DFT results

cubic Cs₂KVF₆ in Fm-3m, cubic | LDA (VWN) | electronic density of states near the Fermi level (within about 0.2 eV): 0.824 states/eV per atom | spin polarization ratio near the Fermi energy: 100 % | largest single-site spin moment (m_max): 1.645 μ_B
TiTaO4 in I-4m2 | DFT-r2SCAN | electronic density of states near the Fermi level (within about 0.2 eV): 0.380 states/eV per atom | spin polarization ratio near the Fermi energy: 82.39 % | largest single-site spin moment (m_max): 0.681 μ_B
ZrPt8 in I4/mmm | DFT-r2SCAN | electronic density of states near the Fermi level (within about 0.2 eV): 0.891 states/eV per atom
monoclinic TiMo₂S₆ in Cm, monoclinic, +1% (100) biaxial strain | r2SCAN+D3(BJ) | electronic density of states near the Fermi level (within about 0.2 eV): 0.252 states/eV per atom | E(ε) − E(0): 1.283 meV atom⁻¹ | ⟨σ∥⟩ (tension positive): 1.224 GPa
monoclinic Ca₂Fe₂Ge₂C in C2/m, monoclinic | DFT-PBEsol | electronic density of states near the Fermi level (within about 0.2 eV): 0.459 states/eV per atom
orthorhombic Nb₂Mo₅Co in Pmmm, orthorhombic | DFT-r2SCAN | electronic density of states near the Fermi level (within about 0.2 eV): 0.515 states/eV per atom | spin polarization ratio near the Fermi energy: 5.32 % | largest single-site spin moment (m_max): 1.700 μ_B
Ge2SnC2 in Imm2 | r2SCAN+rVV10 | electronic density of states near the Fermi level (within about 0.2 eV): 0.177 states/eV per atom
orthorhombic Ca₃LaTe₄ in Cmmm, orthorhombic | LAK | electronic density of states near the Fermi level (within about 0.2 eV): 0.314 states/eV per atom
tetragonal WAs₂ in I4/mcm, tetragonal | SCAN | electronic density of states near the Fermi level (within about 0.2 eV): 0.510 states/eV per atom
tetragonal VNi in P4/mmm, tetragonal, uniaxial [001] strain of +1% | DFT-PBEsol | electronic density of states near the Fermi level (within about 0.2 eV): 0.899 states/eV per atom | mean Fermi speed: 3.699 10⁵ m/s | E(ε) − E(0): 0.881 meV atom⁻¹ | longitudinal stress in uniaxial tension (+) or compression (−): 2.797 GPa
tetragonal HfIr₅Sn₄ in P4/mmm, tetragonal | DFT-PBEsol (remark: doubtful) | electronic density of states near the Fermi level (within about 0.2 eV): 0.629 states/eV per atom
orthorhombic BaAu in Pnma, orthorhombic | r2SCAN+D3(BJ) | electronic density of states near the Fermi level (within about 0.2 eV): 0.632 states/eV per atom